DFT results

PBEsol on r2SCAN+rVV10 geometries run on Ruddlesden-Popper-type Ca5Sn4O13, unstressed polar Cmc2₁ phase, ideal Ruddlesden-Popper axes with a ≤ b (remark: not checked against measurements) finished: site-averaged aa component of the Ca Born effective charge tensor = 2.42 e, average Z*_bb(Ca) = 2.42 e, mean Born effective charge Z*_cc of Ca = 2.44 e, site-averaged aa component of the Sn Born effective charge tensor = 4.23 e, average Z*_bb(Sn) = 4.23 e, mean Born effective charge Z*_cc of Sn = 3.97 e